DFT results

r2SCAN+rVV10//rev-vdW-DF2 run on SiI4* on Si-terminated tetragonal MoSi2(112) precovered with 7.3 Si*/nm², supercell area of 1.24 nm² (remark: the same calculation in rev-vdW-DF2 missed its lab check on clean surfaces; an adsorbate has partly split; an adsorbed state may be short-lived; the search may have missed a lower arrangement of the layer; it binds differently on the clean surface) finished: change in adsorption energy from the clean surface (positive if weaker) = 1.11 eV
RPBE//rev-vdW-DF2 run on H_ad on Cp/Ru(0001) with a Cp surface density of 2.5 nm⁻², supercell area of 1.59 nm² (remark: the same calculation in rev-vdW-DF2 missed its lab check on clean surfaces; the clean surface's cell may differ in width) finished: change in adsorption energy from the clean surface (positive if weaker) = -0.06 eV